Simulation summary

Crystal	Case	Theory	Mean bond distance of the stretching bonds [angstrom]
low-cristobalite SiO₂(101) (single-silanol coverage: 4.9 nm⁻²)	band of the Si-O stretch of O bonded to Hf and Si (mixed with the Hf-O stretch of O bonded to Hf and Si; one mode per cell) at the reacting site before the step O-HfCl3* + iPrOH → O-HfCl2(OiPr)* + HCl (earlier: HfCl4 binds at O-H and loses Cl as HCl), 1.6 nm² cell	rev-vdW-DF2	1.631